Simulation summary

formula  case  functional  remark  d_min(Rh_ads-Rh_surf) [Å]  nearest surface Rh distance from adsorbate C [Å]  longest intra-adsorbate Rh-C bond length [Å]  longest C-C bond length in the adsorbate [Å]  intra-adsorbate C–O bond length [Å]
RhCp(CO)2 adsorbed on Rh(111) precovered with 1.3 (Cp) per nm²  1.57 nm² cell  rev-vdW-DF2  it may split as it lands  2.67  1.93  2.34  1.44  1.19